compound & space group & theory & remark & result \\
\hline
Y2SrO4 & Fd-3m & HSE06 hybrid DFT & - & CBM effective mass 0.45 m_0 \\
V2ScLuO8 & I-4m2 & HSE06 hybrid DFT & - & density ρ 5.084 g/cm^3; average nearest-neighbor distance 1.778 Å; lattice parameter a 6.916 Å; c 6.142 Å; average distance between Sc and its 8 nearest neighbours 2.266 Å; average distance between Lu and its 8 nearest neighbours 2.315 Å \\
BiZnBr & Cmcm & rVV10 & without LO-TO splitting & top zone-centre optical mode 174 cm^-1 \\
Ta2CoAl3 & R-3m & SevenNet-l3i5 (machine-learned potential) & - & shear modulus (VRH average) 76.60 GPa; Young's modulus E in the Hill approximation 199.7 GPa; elastic tensor component C11 257.4 GPa; elastic tensor component C12 117.7 GPa; elastic tensor component C13 113.2 GPa; elastic tensor component C33 326.0 GPa \\